Computed values

| formula | system | method | remark | result |
|---|---|---|---|---|
| a-Ga-Zn-O (cation ratio Ga:Zn = 1:1) | O atom (bonded to 1 Ga and 3 Zn at 1.86 to 2.01 Å), defect-free, quenched sample 8 | HSE06 on r2SCAN geometries | such values missed their lab check; a learned potential made the glass; the sign means little, as η is near 1 | C_Q(¹⁷O) 2.50 MHz |
| am-Ga2O3 | O atom (bonded to 3 Ga at 1.83 to 2.01 Å) (the higher in coupling of 2 such), defect-free, quenched sample 8 | HSE06 on r2SCAN geometries | such values missed their lab check; a learned potential made the glass | C_Q(¹⁷O) 5.22 MHz |
| amorphous In2O3 | O atom (bonded to 3 In; 3.14 Å from the defect) at an O vacancy holding one H (charge +1; as H on metal; the missing O was bonded to 4 In; nearest metals In at 2.0 Å, In at 2.3 Å, In at 2.4 Å, In at 2.8 Å and In at 4.0 Å) | HSE06 on r2SCAN geometries | such values missed their lab check; a learned potential made the glass | C_Q(¹⁷O) 5.91 MHz |
| In-Ga-Zn oxide (amorphous, 2:1:3 metal atomic ratio) | O atom (bonded to 4 Zn; 2.84 Å from the defect) at an O vacancy holding one H (charge -1; as H on metal; the missing O was bonded to 1 In and 2 Zn; nearest metals Zn at 1.2 Å, In at 1.8 Å, Zn at 2.0 Å, Zn at 3.2 Å and Zn at 3.3 Å) | DFT-r2SCAN | such values missed their lab check; a learned potential made the glass; it may ionize in a larger cell; metals trap two of the electrons, and in HSE06 such forms are almost never as stable as charge +1 | C_Q(¹⁷O) 1.33 MHz; electric-field-gradient (EFG) asymmetry η 0.48 |
| a-In-Ga-O (cation ratio In:Ga = 1:2) | O atom (bonded to 3 In and 1 Ga; 3.06 Å from the defect) at interstitial H (charge -1; as H on metal; nearest metals Ga at 1.7 Å, In at 1.9 Å, Ga at 3.1 Å, Ga at 3.2 Å and In at 3.2 Å) | HSE06 on r2SCAN geometries | such values missed their lab check; a learned potential made the glass; usually not the lowest form at this charge; includes a lasting rearrangement of the glass | C_Q(¹⁷O) -1.08 MHz |
| a-In-Zn-O (cation ratio In:Zn = 1:1) | O atom (bonded to 3 In and 1 Zn; 2.93 Å from the defect) at an O vacancy with one H 2.3 Å away (charge -1; as H on metal; the missing O was bonded to 1 In and 3 Zn; the metals nearest to the vacant site are In at 1.5 Å, Zn at 1.7 Å, Zn at 1.9 Å, Zn at 2.4 Å and Zn at 3.4 Å) | HSE06 on r2SCAN geometries | such values missed their lab check; a learned potential made the glass; it may ionize in a larger cell; metals trap two of the electrons, and in HSE06 such forms are almost never as stable as charge +1 | C_Q(¹⁷O) 3.14 MHz |
| In-Ga-Zn oxide (amorphous, 1:1:2 metal atomic ratio) | O atom (bonded to 2 Ga and 1 Zn; 3.55 Å from the defect) at an O vacancy holding two H (charge +2; as one H on metal and a hydroxyl; the missing O was bonded to 2 In and 2 Zn; nearest metals Zn at 1.9 Å, In at 2.2 Å, In at 2.5 Å, Zn at 2.6 Å and Ga at 3.3 Å) | HSE06 on r2SCAN geometries | such values missed their lab check; a learned potential made the glass | C_Q(¹⁷O) 4.88 MHz |
| a-In-Ga-O (cation ratio In:Ga = 1:5) | O atom (bonded to 1 In and 3 Ga; 2.82 Å from the defect) at an O vacancy (charge 0; the missing O was bonded to 3 Ga; nearest metals Ga at 1.5 Å, Ga at 2.0 Å, Ga at 2.1 Å, In at 3.5 Å and Ga at 3.7 Å) | HSE06 on r2SCAN geometries | such values missed their lab check; a learned potential made the glass | C_Q(¹⁷O) 4.46 MHz |
| In-Ga-Zn oxide (amorphous, 10:1:1 metal atomic ratio) | O atom (bonded to 3 In and 1 Zn; 3.50 Å from the defect) at interstitial H (charge -1; as a hydroxyl; nearest metals Ga at 2.5 Å, In at 2.7 Å, In at 2.9 Å, In at 2.9 Å and In at 2.9 Å) | LAK on r2SCAN geometries | such values missed their lab check; a learned potential made the glass; metals trap two of the electrons, and in HSE06 such forms are almost never as stable as charge +1 | C_Q(¹⁷O) 1.86 MHz |
| a-Ga-Zn-O (cation ratio Ga:Zn = 5:1) | O atom (bonded to 3 Ga and 1 Zn; 2.90 Å from the defect) at an O vacancy (charge 0; the missing O was bonded to 3 Ga and 1 Zn; nearest metals Ga at 1.4 Å, Ga at 1.8 Å, Zn at 2.6 Å, Ga at 2.8 Å and Ga at 3.5 Å) | LAK on r2SCAN geometries | such values missed their lab check; a learned potential made the glass; includes a lasting rearrangement of the glass | C_Q(¹⁷O) 2.71 MHz |
| a-In-Ga-O (cation ratio In:Ga = 2:1) | O atom (bonded to 3 In and 1 Ga at 1.90 to 2.30 Å), defect-free, quenched sample 5 | DFT-r2SCAN | such values missed their lab check; a learned potential made the glass | C_Q(¹⁷O) 3.28 MHz; electric-field-gradient (EFG) asymmetry η 0.46 |
| a-In-Zn-O (cation ratio In:Zn = 5:1) | O atom (bonded to 2 In and 1 Zn; 3.52 Å from the defect) at an O vacancy (charge +2; the missing O was bonded to 3 In and 1 Zn; nearest metals Zn at 1.3 Å, In at 2.3 Å, In at 2.4 Å, In at 2.9 Å and Zn at 3.2 Å) | LAK on r2SCAN geometries | such values missed their lab check; a learned potential made the glass; includes a lasting rearrangement of the glass | C_Q(¹⁷O) -3.89 MHz |
| a-In-Ga-O (cation ratio In:Ga = 1:1) | O atom (bonded to 1 In and 2 Ga; 3.96 Å from the defect) at an O vacancy holding two H (charge 0; as two H on metals; the missing O was bonded to 2 In and 1 Ga; nearest metals Ga at 1.7 Å, In at 2.2 Å, In at 2.2 Å, In at 3.6 Å and Ga at 3.7 Å) | LAK on r2SCAN geometries | such values missed their lab check; a learned potential made the glass | C_Q(¹⁷O) 4.62 MHz |
| In-Ga-Zn oxide (amorphous, 2:1:2 metal atomic ratio) | O atom (bonded to 3 In and 1 Zn at 1.99 to 2.17 Å), defect-free, quenched sample 5 | HSE06 on r2SCAN geometries | such values missed their lab check; a learned potential made the glass | C_Q(¹⁷O) -2.09 MHz |
| In-Ga-Zn oxide (amorphous, 2:3:1 metal atomic ratio) | O atom (bonded to 2 In and 1 Ga at 2.09 Å), defect-free, quenched sample 4 | HSE06 on r2SCAN geometries | such values missed their lab check; a learned potential made the glass | C_Q(¹⁷O) 4.48 MHz |
| amorphous In-Zn oxide (In:Zn = 1:5) | O atom (bonded to 4 Zn at 1.94 to 2.00 Å), defect-free, quenched sample 6 | HSE06 on r2SCAN geometries | such values missed their lab check; a learned potential made the glass | C_Q(¹⁷O) 1.54 MHz |
| amorphous In-Ga-Zn oxide (In:Ga:Zn = 1:4:1) | O atom (bonded to 3 Ga; 3.93 Å from the defect) at interstitial H (charge -1; as a hydroxyl; nearest metals Ga at 2.5 Å, Zn at 2.5 Å, Ga at 2.5 Å, Ga at 2.5 Å and Ga at 2.7 Å) | DFT-r2SCAN | such values missed their lab check; a learned potential made the glass; metals trap two of the electrons, and in HSE06 such forms are almost never as stable as charge +1; includes a lasting rearrangement of the glass | C_Q(¹⁷O) 5.24 MHz; electric-field-gradient (EFG) asymmetry η 0.37 |
| a-Ga-Zn-O (cation ratio Ga:Zn = 1:2) | O atom (bonded to 1 Ga and 3 Zn at 1.81 to 2.10 Å), defect-free, quenched sample 3 | HSE06 on r2SCAN geometries | such values missed their lab check; a learned potential made the glass | C_Q(¹⁷O) 3.43 MHz |
| a-Ga-Zn-O (cation ratio Ga:Zn = 2:1) | O atom (bonded to 2 Ga and 1 Zn; 3.10 Å from the defect) (the lower in coupling of 2 such) at interstitial H (charge +1; as a hydroxyl; nearest metals Zn at 2.4 Å, Ga at 2.4 Å, Ga at 2.6 Å, Zn at 2.6 Å and Ga at 2.8 Å) | LAK on r2SCAN geometries | such values missed their lab check; a learned potential made the glass; includes a lasting rearrangement of the glass | C_Q(¹⁷O) -5.38 MHz |
| In-Ga-Zn oxide (amorphous, 3:1:1 metal atomic ratio) | O atom (bonded to 2 In and 1 Ga; to 2 In and 2 Zn without the defect; 3.60 Å from the defect) at interstitial H (charge -1; as a hydroxyl; nearest metals Zn at 2.4 Å, In at 2.6 Å, Ga at 2.6 Å, In at 2.7 Å and In at 2.9 Å) | LAK on r2SCAN geometries | such values missed their lab check; a learned potential made the glass; metals trap two of the electrons, and in HSE06 such forms are almost never as stable as charge +1; includes a lasting rearrangement of the glass | C_Q(¹⁷O) 3.62 MHz |
| In-Ga-Zn oxide (amorphous, 3:2:1 metal atomic ratio) | O atom (bonded to 3 In and 1 Ga; 3.07 Å from the defect) at an O vacancy (charge 0; the missing O was bonded to 1 In, 1 Ga and 1 Zn; nearest metals In at 1.8 Å, Ga at 2.5 Å, Zn at 2.6 Å, Zn at 2.7 Å and In at 3.3 Å) | HSE06 on r2SCAN geometries | such values missed their lab check; a learned potential made the glass; it may ionize in a larger cell | C_Q(¹⁷O) 2.69 MHz |
| a-InGaZnO4 obtained at a quenching rate of 270 K ps⁻¹ | O atom (neighbours Ga at 1.84 Å (which has 4 O), Zn at 1.99 Å (4 O), Zn at 2.04 Å (4 O); 1.84 Å from the defect) at an O vacancy with one H 4.0 Å away (charge +1; as H on metal; the missing O was bonded to 1 In and 2 Zn; the metals nearest to the vacant site are Zn at 1.8 Å, In at 2.2 Å, Zn at 2.3 Å, In at 2.8 Å and Ga at 3.1 Å) | DFT-r2SCAN | such values missed their lab check; a learned potential made the glass; includes a lasting rearrangement of the glass; the sign means little, as η is near 1 | C_Q(¹⁷O) 2.69 MHz; electric-field-gradient (EFG) asymmetry η 0.92 |
| a-In-Zn-O (cation ratio In:Zn = 2:1) | O atom (bonded to 3 In and 1 Zn at 1.93 to 2.28 Å), defect-free, quenched sample 5 | DFT-r2SCAN | such values missed their lab check; a learned potential made the glass | C_Q(¹⁷O) 1.60 MHz; electric-field-gradient (EFG) asymmetry η 0.82 |
| a-In-Zn-O (cation ratio In:Zn = 1:2) | O atom (bonded to 1 In and 3 Zn at 1.99 to 2.30 Å), defect-free, quenched sample 6 | DFT-r2SCAN | such values missed their lab check; a learned potential made the glass | C_Q(¹⁷O) -2.15 MHz; electric-field-gradient (EFG) asymmetry η 0.18 |